Simulation summary

Q: What does optB88-vdW//rev-vdW-DF2 give for the reaction Ru(C2H5)Cp(CO)2* → Ru(CH3CH)Cp(CO)2* + H* on Ru(0001) precovered with 3.1 C2H5 per nm² (1.59 nm² cell) (remark: the same calculation in rev-vdW-DF2 missed its lab check on clean surfaces' barriers; the barrier may be too high, as the path starts above the reactants' lowest state; any barrier to entering the layer is left out)?
A: The TS energy vs. gas-phase reactant is -2.06 eV.